Computed values

bare Cu(111), surface Cu atom (bonded to 9 Cu, and to C of the adsorbate; level with the adsorbate-free surface's top heavy atom) beside the adsorbed product of the step aniline → NHPh* + H* (aniline dissociates at a bond to H), coverage 1.14 per nm² / r2SCAN+rVV10 (remark: the product may have lower forms) / shortest Cu-Cu bond distance 2.46 Å / Cu-Cu bond length (max) 2.65 Å / substrate–adsorbate bond distance d(Cu–C) 2.39 Å